Computed values

Zn2GeS4 in I-42m, wavelength: 2090; at 2090 nm, r2SCAN carried to HSE06's gap by Miller's rule; maximum phase-matched effective nonlinear coefficient at 2090 nm 13.89 pm/V; NLO FOM d²/n³ (phase-matched, 2090 nm) 16.81 pm²/V²; orientationally averaged second-order non-linear coefficient d for a 2090 nm pump 11.77 pm/V; largest nonlinear optical coefficient d at 2090 nm with all waves polarised in the same direction 16.09 pm/V